According to GGA-PBEsol, the (100) surface of GaAl2As3 (I-4m2) (6.0 Å film) has an ionisation energy of 5.3 eV.

At the GGA-PBEsol level, the (010) surface of In3AsSb2 (Imm2) (20.3 Å film) shows an ionisation energy of 4.6 eV.